Computed values

With PET-MAD-S 1.6 (machine-learned potential), we obtain for Mo₂Re₂SSe₇ [P3m1] (remark: doubtful: it includes the strain energy of another functional's geometry) a formation energy of -0.46 eV/atom.

With SevenNet-0 (machine-learned potential), we obtain for La₂ScAlO₆ [P4/mmm] (under 5 GPa pressure) a volume of 12.0 Å³/atom.

With MACE-MPA-0 (machine-learned potential), we obtain for TiNiAl₂ [I4/mmm] (+4.5% [001] uniaxial strain) a volume of 13.9 Å³/atom.

With PBE, we obtain for TiNb5C3N3 [Cm] (-0.8% biaxial strain in the (010) plane) a calculated band gap of 0.00 eV.